Simulation summary

Task: estimate the PBE result for Cu<sub>12</sub>As<sub>4</sub>S<sub>13</sub> tennantite (biaxially strained by +2% in the (001) plane).
Answer: mean density of states in a window of roughly ±0.4 eV centred on E<sub>F</sub> 0.338 states/eV per atom

Task: estimate the MACE-MPA-0 (machine-learned potential) result for monoclinic In<sub>4</sub>Te<sub>2</sub>SeS in Pm (remark: without LO-TO splitting).
Answer: highest Γ-point phonon frequency 266 1/cm